Rb₃Ca₂SnCl₉ (rubidium calcium tin chloride) (P3̄m1) by r2SCAN => r2SCAN band gap before spin-orbit correction 4.12 eV
RbGaSi₃O₈ (P1̄) by r2SCAN => r2SCAN band gap before spin-orbit correction 5.32 eV
Cd(BF₄)F (C2/c) by r2SCAN => r2SCAN band gap before spin-orbit correction 5.27 eV
AgAuC₄S₄O₁₂F₁₂ (C2/c) by r2SCAN => r2SCAN band gap before spin-orbit correction 0.74 eV
strontium metavanadate (SrV₂O₆) (Pnma) by r2SCAN => r2SCAN band gap before spin-orbit correction 3.09 eV
TlInICl (R3m) by r2SCAN => r2SCAN band gap before spin-orbit correction 1.73 eV
ordered Zr₀.₅Ti₀.₅RhSb (Pm) by r2SCAN => r2SCAN band gap before spin-orbit correction 1.06 eV
Y₂NICl₂ (C2/m) by r2SCAN => r2SCAN band gap before spin-orbit correction 2.22 eV